{"formula": "Cu5 Pt1", "sg": "Cmmm", "xc": "DFT-r2SCAN", "energy of formation [eV/atom]": -0.10}
{"formula": "Al1 Be2 Zr2", "sg": "P4/mbm", "xc": "DFT-r2SCAN", "energy of formation [eV/atom]": -0.37}